compound; case; functional; remark; formation energy (against H2O(g) and H2(g)) [eV]
OH adsorbed on the (111) face of rhodium after preadsorption of 1.9 C5H4CH3 groups per nm²; lateral cell area: 1.57 nm²; optB88-vdW//rev-vdW-DF2; the same calculation in rev-vdW-DF2 missed its lab check on clean surfaces; -0.08